Within r²SCAN ΔSCF on r²SCAN+rVV10 geometries, a Si atom (in H2ISi; bonded to 2 H and I, and to Si of the surface) of reacted SiH2I2 (split into H2ISi (on Si) and I (on Si)) on pristine p(2×2)-reconstructed Si(100) with buckled dimers (0.85 nm⁻² coverage) (remark: its lab check passed, but had no case like this; other products may be lower) is found to have an initial-state part of the Si 2p3/2 shift (relative to the substrate's own line) of 1.20 eV.